DFT results

| crystal | symmetry | method | result |
|---|---|---|---|
| TlMgNpBr₆ | #163 | r²SCAN+rVV10 | magnetic moment at the Np site 3.76 μ_B |
| La₄Ir | #141 | r²SCAN | logarithmic volume derivative of the magnetic moment 1.45; bulk modulus of elasticity 35.2 GPa |
| C22H14 | P21 | r²SCAN+rVV10 | m_e* along b 2.2 m₀; electron effective mass at 8° from c* 7.3 m₀; effective mass of electrons at an angle of 8° to the crystallographic a axis 8.4 m₀ |
| Ta₃Mn | #71 | r²SCAN | density of states at the Fermi energy including spin-orbit interaction 0.66 per eV per atom; cohesion energy calculated with SO coupling 6.43 eV atom⁻¹ |
| Hf₃Ti | #194 | r²SCAN | elastic modulus c11 188 GPa; elastic modulus c12 74.2 GPa; elastic modulus c13 69.0 GPa; elastic modulus c33 198 GPa; elastic modulus c44 57.4 GPa |
| K₂YPuTe₄ | #10 | r²SCAN+rVV10 shifted to the HSE06 gap | refractive index at 589 nm nearly normal to the ab plane 2.42; index of refraction along b at a wavelength of 589 nm 2.71; refractive index at 589 nm for light polarized at 4° to a 2.75 |
| Sc₄SiC₂S | #187 | r²SCAN | interband contribution to ε_2 at 3 eV 9.5; interband contribution to ε_2 at 5 eV 8.1 |
| C₁₅H₁₅MnN₅O₄ | #2 | r²SCAN+rVV10 | atomic volume 9.4 Å3/atom |